Simulation summary

We ran HSE06 on Nb substituting for Ga in zinc-blende gallium phosphide [F-43m] (charge +1, spin 1/2, about D2d symmetry, nucleus: Ga with 4 P at 2.35 to 2.38 Å, 3.91 Å from the atom with the most spin, mean of 8 alike) (remark: the isotropic part lacks core polarization) and found that its isotropic hyperfine parameter a(⁶⁹Ga) is 82.9 MHz and its ⁶⁹Ga anisotropic hyperfine parameter b (A∥ = a + 2b) is 4.37 MHz.

We ran r2SCAN+rVV10//rev-vdW-DF2 on the reaction Al(CH3CH(CH2)CH3)2(Cp)* → Al(CH3CH(CH2)CH3)(Cp)* + CH3CH(CH2)CH3* on Al/Cu-terminated η2-CuAl(001) (axes b < c < a) (remark: the same calculation in rev-vdW-DF2 missed its lab check) and found that its transition-state energy referenced to the vapor-phase reactant is -1.73 eV.

We ran r2SCAN molecular dynamics on the recoil ejection of AlCl from the surface of initially adsorbate-free Al(111) slab with Cl added at an areal density of 1.2 nm⁻² (kick along the outward normal to the group fragment of 1 Al and 1 Cl as a whole, which has 6 Al-Al bonds to the surface and whose Al lies 2.18 Å below the highest atom, 0.83 nm² cell at 0 K, one trajectory after a recoil of 2.819 eV) and found that its rise of the fragment of 1 Al and 1 Cl (at 17.19 fs) is 0.50 Å, its rise of the fragment of 1 Al and 1 Cl (at 35.85 fs) is 1.03 Å, its rise of the fragment of 1 Al and 1 Cl (at 57.03 fs) is 1.55 Å, its rise of the fragment of 1 Al and 1 Cl (at 80.34 fs) is 2.01 Å, its rise of the fragment of 1 Al and 1 Cl (at 115.4 fs) is 2.52 Å and its rise of the fragment of 1 Al and 1 Cl (at 162.15 fs) is 3.01 Å.

When the ligand transfer Cl* + Ga(CH3)3 → CH3* + GaCl(CH3)2, which hands CH3 to a top Ni atom (originally bonded to 5 Cl) on (10-14) facet of NiCl₂ (1.44 nm² supercell) is calculated with RPBE//r2SCAN+rVV10 (remark: not checked against measurements; its electronic state is in doubt), the ΔE_rxn (separated reactants → adsorbed products, before desorption) is 0.84 eV.